[r²SCAN] MgZn7O8 (P3m1), neutral Zn vacancy (site 5 of 7), 48-atom cell, from the pure elements (remark: doubtful: it includes the strain energy of another functional's geometry): formation enthalpy = 6.1 eV
[PET-OMAD-S (machine-learned potential)] Ti2GaC MAX phase, neutral vacant carbon site, pure-element reservoirs, 32-atom supercell: formation enthalpy = 3.1 eV
[r²SCAN] SrHfRu2Si2 (P4mm), neutral Ru-on-Hf antisite, 24-atom cell, from the pure elements (remark: doubtful: it includes the strain energy of another functional's geometry): formation enthalpy = 2.4 eV
[PET-OMat-S+D3(BJ) (machine-learned potential)] 4H-gallium selenide, neutral vacant gallium site (site 3 of 4), supercell size: 48 atoms, chemical potential limit: Ga-rich: formation enthalpy = 2.5 eV
[PET-OMat-S (machine-learned potential)] Ti2SiGe (P2/m), neutral germanium on the titanium site, +1.5% biaxial epitaxial strain on (001) (ordered-phase indexing), 24-atom simulation cell, elemental phases as reference: formation enthalpy = 1.8 eV
[GGA-PBE] MoRe3S4Te4 (R3m), neutral native rhenium interstitial, pure-element reservoirs, 48-atom supercell (remark: doubtful: it includes the strain energy of another functional's geometry): formation enthalpy = 3.7 eV
[r²SCAN] TeSe (C2), neutral H interstitial, 36-atom cell, Se-rich (remark: doubtful: it includes the strain energy of another functional's geometry): formation enthalpy = 0.9 eV
[GGA-PBE] Mg2Zn5O7 (R3m), neutral vacant oxygen site (site 6 of 7), pure-element reservoirs, 42-atom supercell: formation enthalpy = 4.2 eV
[DFT-LDA] NbTi3Si4 (Pmmm), neutral vacant silicon site (site 2 of 2), pure-element reservoirs, 32-atom supercell: formation enthalpy = 2.2 eV
[GGA-PBE] Ge5Si (Cm), neutral Ge vacancy (next to 2 Ge and 2 Si), 30-atom cell, Si-rich: formation enthalpy = 3.0 eV
[SevenNet-l3i5 (machine-learned potential)] rock-salt vanadium carbide (Fm-3m), neutral hydrogen interstitial, supercell size: 32 atoms, chemical potential limit: V-rich: formation enthalpy = 1.1 eV
[GGA-PBEsol] InGaAl2N4 (P-42m), neutral native nitrogen interstitial, pure-element reservoirs, 64-atom supercell: formation enthalpy = 3.7 eV
[GGA-PBEsol] LiAlBr4 (Cmmm), neutral Li vacancy, 48-atom cell, from the pure elements: formation enthalpy = 3.6 eV
[PET-OMat-S (machine-learned potential)] CdSnTe2 (P2/m), neutral cadmium on the tellurium site (site 2 of 4), pure-element reservoirs, 24-atom supercell: formation enthalpy = 1.3 eV
[GGA-PBEsol] lithium manganese(III) oxide (LiMnO2) (Fddd), neutral hydrogen interstitial, pure-element reservoirs, 32-atom supercell: formation enthalpy = 1.1 eV
[BLYP] Mg2Si (Fm-3m), neutral Li interstitial, 24-atom cell, Si-rich: formation enthalpy = 0.3 eV